Calculated properties

[DD-PBE0 on HSE06 geometries] monoclinic ZrO2 in P21/c, C on O's site next to Y on Zr's site, charge +2, spin 1/2, on the O site with 3 Zr at a mean 2.09 Å, about C1 symmetry, nucleus: Zr with 6 O at 2.04 to 2.32 Å and 1 C at 2.54 Å, 2.54 Å from the atom with the most spin: integrated spin magnetization in the atom's Voronoi volume = 0.061 electrons
[RPBE//r2SCAN+rVV10] low-quartz SiO2 (0001) surface capped with F at 9.7 atoms per nm², etch step (*O)2SiF2 + HF(g) + NH3(g) → (*O)SiF3 + *OH + NH3(g) (HF breaking the Si-O back bond, with NH3 as the proton's relay), 1.44 nm² supercell (remark: r2SCAN+rVV10 missed its lab check on barriers; a barrierless path may exist; a higher saddle may lie on the way; the saddle covers only a later part of the step; the saddle covers only part of the step): E(TS) − E(adsorbed products) = 0.23 eV
[HSE] wurtzite AlN in P63mc, Zr on Al's site, charge -1, spin 1, about C3v symmetry, nucleus: Al with 4 N at 1.85 to 1.92 Å, 3.35 Å from the atom with the most spin, mean of 3 alike (remark: the isotropic part lacks core polarization): ²⁷Al isotropic hyperfine coupling constant = 3.86 MHz, axial part b of the aluminum-27 hyperfine interaction (A∥ = A_iso + 2b) = 0.26 MHz
[r2SCAN molecular dynamics] hydroxylated monoclinic HfO2(-111), with 2.3 terminal OH and 2.3 bridging OH per nm², recoil ejection of O from the surface, kick along the outward normal to the O atom, which has 3 O-Hf bonds to the surface and lies 1.75 Å below the highest atom, 1.31 nm² cell at 0 K, one trajectory after a recoil of 10.97 eV: force on O at 54.88 fs (positive back toward the surface) = 0.51 eV/Å, force on O at 66.88 fs (positive back toward the surface) = 0.24 eV/Å
[HSE06 on r2SCAN geometries] a-In–Ga–Zn–O with cation ratio In:Ga:Zn = 1:4:1, Ga atom (bonded to 4 O; 2.40 Å from the defect) at interstitial H (charge -1; as a hydroxyl; nearest metals Zn at 2.4 Å, Ga at 2.4 Å, Ga at 2.4 Å, Ga at 2.5 Å and Ga at 2.7 Å) (remark: such values missed their lab check; a learned potential made the glass; metals trap two of the electrons, and in HSE06 such forms are almost never as stable as charge +1; includes a lasting rearrangement of the glass): ⁷¹Ga quadrupole coupling constant (C_Q) = -26.1 MHz
[r2SCAN-D4//ωB97X-D3(BJ)] the gas-phase dissociative electron attachment e⁻ + SbH2(OSiMe3) → SbH(OSiMe3) + H⁻ (remark: not checked against measurements): thermodynamic threshold (T = 0 K) = 1.95 eV
[r2SCAN+rVV10] clean AlAs(110), gain peak (mostly the antisymmetric C-H stretch of CH3 bonded to C; the 2nd highest in wavenumber of 3 such) in the infrared difference spectrum (after less before, reacting groups only, field normal to the surface, 20 cm-1 line width) of the step AsH2C(CH3)3(g) → AsHC(CH3)3* + H* (at two bonded surface atoms (bare Al and bare As)), 1.4 nm² supercell (remark: not checked against measurements; the product may have lower forms): gain in integrated IR intensity per cell, taken as that of one line of matching height = 12 km/mol
[RPBE//rev-vdW-DF2] reaction Al(CH3CH(CH2)CH3)3* → Al(CH3CH(CH2)CH3)2* + CH3CH(CH2)CH3* on Al-terminated θ-CuAl2(001) precovered with 7.1 Cl per nm², 1.83 nm² surface supercell (remark: the surface itself rearranges; the layer rearranges into a higher form than its reference, and a lower one may exist; any barrier to entering the layer is left out): transition-state energy relative to the gas-phase reactant = 2.64 eV
[LDA] α-In2Se3-type monolayer Ga2SSe2 (S-Ga-Se-Ga-Se, bottom to top), energy zero: polar form, fourfold metal down, structure: AbCaB, sixfold metals, middle anion centred, lattice of the polar form (remark: not checked against measurements; the gap closes away from the polar form, so it's sensitive to the k-mesh): energy relative to the polar form = 278.43 meV per 5-atom cell
[DD-RSH-CAM] HfZrO4 in P-1, Ce on Zr's site, an ordered alloy (remark: this charge state isn't settled): distance between Ce and its nearest neighbor O in the +2 charge state = 2.12 angstrom, off-center displacement of Ce (charge state +2) = 0.22 angstrom
[RPBE on rescaled rev-vdW-DF2 geometries] outdiffusion of chlorine at the Al3Ta(110) surface with Al termination, Cl at 1.4 atoms/nm², initial state the most stable site 2.15–5 Å beneath the surface, final state the most stable surface site (remark: not checked against measurements; metastable, as a structure with a displaced host atom lies over 1 eV lower; the saddle leads to a state with a displaced host atom; not the effective barrier, as the route passes a lower minimum that would trap the atom): transition-state energy relative to the initial state, excluding zero-point energy = 0.11 eV
[HSE06 ΔSCF on r2SCAN+rVV10 geometries] MgO(100) (clean surface), surface Mg atom (bonded to 5 O, and to O of the adsorbate; 0.1 Å above the adsorbate-free surface's top heavy atom; one of 4 alike) beside intact adsorbed Ti(OiPr)4, surface coverage 0.57 nm⁻² (remark: its lab check passed, but had no case like this): E_B(Mg 2p3/2) − E_B(substrate Mg 2p3/2) = 0.66 eV